RhCu5 (space group P4/mmm), (101) surface, 10.0 Å film | DFT-PBEsol | density of electronic states g(E) within roughly 0.2 eV on either side of the Fermi level: 0.636 states/eV per atom
Pt2Te (space group P63/mmc) | WC | density of electronic states g(E) within roughly 0.2 eV on either side of the Fermi level: 0.483 states/eV per atom
LaPdGeP(100) surface (space group P4/nmm), 6.2 Å thick layer | HSE12s | density of electronic states g(E) within roughly 0.2 eV on either side of the Fermi level: 0.442 states/eV per atom
Au8In2Ge (space group Immm), (001) surface, 17.7 Å film | TM | density of electronic states g(E) within roughly 0.2 eV on either side of the Fermi level: 0.338 states/eV per atom
BaCaZn (space group P4/nmm), (101) surface, 11.1 Å film | v2-sregTM (remark: doubtful) | density of electronic states g(E) within roughly 0.2 eV on either side of the Fermi level: 1.186 states/eV per atom
Au2Cu(001) surface (space group I4/mmm), 16.5 Å thick layer | DFT-PBEsol | density of electronic states g(E) within roughly 0.2 eV on either side of the Fermi level: 0.274 states/eV per atom
Pd4Ni2Ge2Si(010) surface (space group Amm2), 16.3 Å thick layer | hybrid DFT (HSE06) | density of electronic states g(E) within roughly 0.2 eV on either side of the Fermi level: 0.204 states/eV per atom
FePdNi3 (space group P-1) | HSE12s | density of electronic states g(E) within roughly 0.2 eV on either side of the Fermi level: 0.243 states/eV per atom | spin polarisation in the vicinity of the Fermi level: -16.92 % | largest local magnetic moment (spin contribution): 3.502 μ_B
MgRuNiAl (space group F-43m) | DFT-PBEsol | density of electronic states g(E) within roughly 0.2 eV on either side of the Fermi level: 0.397 states/eV per atom | average electron speed at the Fermi level: 5.833 10⁵ m/s | G_VRH: 87.66 GPa | Young's modulus (Voigt–Reuss–Hill average): 221.5 GPa | elastic constant C11: 246.5 GPa | elastic constant C12: 110.9 GPa
MnAgZn(100) surface (space group P4/nmm), 4.2 Å thick layer | DFT (LDA) (remark: doubtful: the cell's symmetry or starting geometry may have kept it from a lower structure) | density of electronic states g(E) within roughly 0.2 eV on either side of the Fermi level: 0.523 states/eV per atom | spin polarisation in the vicinity of the Fermi level: -4.70 % | largest local magnetic moment (spin contribution): 1.425 μ_B
CrNi2(001) surface (space group I4/mmm), 5.3 Å thick layer | r2SCAN+rVV10 | density of electronic states g(E) within roughly 0.2 eV on either side of the Fermi level: 1.295 states/eV per atom
La2GaTe(001) surface (space group Cmcm), 8.7 Å thick layer | hybrid DFT (HSE06) | density of electronic states g(E) within roughly 0.2 eV on either side of the Fermi level: 0.644 states/eV per atom
LaRhGa3(100) surface (space group I4mm), 4.3 Å thick layer | DFT (r2SCAN) | density of electronic states g(E) within roughly 0.2 eV on either side of the Fermi level: 0.968 states/eV per atom
TaWMo2 (space group P4/mmm) | DFT-PBEsol | density of electronic states g(E) within roughly 0.2 eV on either side of the Fermi level: 0.468 states/eV per atom | average electron speed at the Fermi level: 7.164 10⁵ m/s | G_VRH: 124.5 GPa | Young's modulus (Voigt–Reuss–Hill average): 324.6 GPa | elastic constant C11: 482.8 GPa | elastic constant C12: 172.1 GPa
Heusler Rh2CuSn | DFT (r2SCAN) | density of electronic states g(E) within roughly 0.2 eV on either side of the Fermi level: 0.376 states/eV per atom | average electron speed at the Fermi level: 5.396 10⁵ m/s
Sc5Ag4Zn (space group P4/mmm), (101) surface, 6.6 Å film | r2SCAN+D3(BJ)-ATM (remark: doubtful) | density of electronic states g(E) within roughly 0.2 eV on either side of the Fermi level: 0.781 states/eV per atom